DFT results

Compound, Symmetry, Theory, Result
CoZr6Ge2, P-62m, r²SCAN, λ at the reflectance dip 410 nm; dip reflectivity R_dip 44 %
CaMgGa3, Cmcm, r²SCAN, Bader partial charge averaged over Ca sites 1.39 e; Bader partial charge averaged over Mg sites 1.49 e; Bader partial charge averaged over Ga sites -0.96 e
Mg3In8, C2/m, r²SCAN, L* value 96; CIELAB red-green coordinate a* 0.00; b* coordinate in CIELAB colour space 0.00; colour coordinate C* (CIELAB) 0.00
Ni8Rh, I4/mmm, r²SCAN, Ni 3d contribution to N(EF) in states per eV per Ni atom 0.99; Rh 4d contribution to N(EF) in states per eV per Rh atom 0.92
Ni3ScB2, Imma, r²SCAN, V/N 10 Å³ per atom
Ga4AuPdSc2, Amm2, r²SCAN, formation energy from the elements -0.7 eV atom⁻¹
Ba2Mg9In3, C2/c, r²SCAN, V/N 26 Å³ per atom
PtRb2F4, P4/mmm, r²SCAN, average volume of rubidium atoms by Bader partitioning 24.7 Å3; average volume of platinum atoms by Bader partitioning 20.9 Å3; average volume of fluorine atoms by Bader partitioning 15.5 Å3
Ga4Pt2Ba, Immm, r²SCAN, EFG Vzz (Ba) -1.83 ×10²¹ V/m²; EFG asymmetry (Ba) 0.46; modulus of the barium nuclear quadrupole coupling e²Qq/h 10.5 MHz; max. NQR freq. (Ba) 5.42 MHz; EFG Vzz (Ga) 1.58 ×10²¹ V/m²; EFG asymmetry (Ga) 0.26
C16H32N6NiO14, P-1, r2SCAN+rVV10, shortest H–O distance 0.97 angstrom; shortest H–C distance 1.08 angstrom; shortest C–O distance 1.25 angstrom; N–N nearest-neighbor distance 1.31 angstrom; shortest N–C distance 1.36 angstrom; shortest N–Ni distance 2.05 angstrom
MoErB3, P2_1/m, r²SCAN, unscreened free-electron (Drude) plasma energy 3.48 eV; minimum unscreened plasma energy over polarizations 3.09 eV; first (lowest) plasmon energy 20.12 eV; opaque-surface solar absorptance α_sol 47 %; visible transmittance T_vis at a film thickness of 10 nm 26 %; width of the photon-energy range with hyperbolic dispersion 0.00 eV
Ag4Ca3Si4, Immm, r²SCAN, Si–Si nearest-neighbor distance 2.30 angstrom; shortest Ag–Si distance 2.48 angstrom; shortest Ca–Si distance 3.19 angstrom
C10H20F2N2O2Si2, P2_1/c, r2SCAN+rVV10, V/N 9 Å³ per atom
C24H24Cu2N6O12, P-1, HSE06, magnitude of the largest Cu magnetic moment within atomic spheres 0.75 μ_B
InPtSr, Pnma, r²SCAN, average volume of strontium atoms by Bader partitioning 18.9 Å3; average volume of platinum atoms by Bader partitioning 31.4 Å3; average volume of indium atoms by Bader partitioning 23.2 Å3
KMgUBr6, P-31c, HSE06, computed direct band gap 3.06 eV
Mg5GaSn4, P4/mmm, r²SCAN, intensity reflection coefficient at 450 nm 75 %; intensity reflection coefficient at 550 nm 72 %; intensity reflection coefficient at 633 nm 77 %; intensity reflection coefficient at 650 nm 78 %
ZnRh5Ta4, P4/mmm, r²SCAN, intensity reflection coefficient at 450 nm 55 %; intensity reflection coefficient at 550 nm 58 %; intensity reflection coefficient at 633 nm 57 %; intensity reflection coefficient at 650 nm 56 %
Rh2FeTi, P4/mmm, r²SCAN, L* value 81; CIELAB red-green coordinate a* 2; b* coordinate in CIELAB colour space -3; colour coordinate C* (CIELAB) 4
SnPbK2Br6, R3, r2SCAN+rVV10 shifted to the HSE06 gap, "computed E_onset − Eg 0.02 eV; direct absorption edge (α = 10 μm⁻¹) 3.13 eV; α_dir(589 nm) 0.00 per μm; ideal solar cell efficiency η (thickness L = 0.5 μm, direct absorption) 9.6 %"
Hf3O3N2, Cmc21, r²SCAN, binding energy per atom relative to free atoms (SOC included) 7.42 eV atom⁻¹
Ba3MnMo2O9, C2, r2SCAN+U, B/G 1.87; longitudinal sound velocity 5.93 km/s; vt 3.31 km/s; average speed of sound 3.68 km/s; Debye temperature 457 K; glass limit of κ_lat 1.2 W m-1 K-1
Ir2Rh4La, I4/mmm, r²SCAN, 5d-projected electron count per Ir site in the occupied bands 7.8; DOS-weighted average of E − EF over occupied Ir 5d states -3.29 eV
AlYSe3, Pm, r2SCAN+rVV10, V/N 28 Å³ per atom